Computed values

* hexagonal CaF2 (calcium fluoride) (P-62m), neutral calcium vacancy (site 2 of 2), 27-atom supercell, F-rich conditions: WC (remark: doubtful: it includes the strain energy of another functional's geometry) formation energy E_f 0.9 eV
* cubic ZrCoNiSn intermetallic (F-43m), (110) face, film thickness 8.8 Å: HSE work function 3.9 eV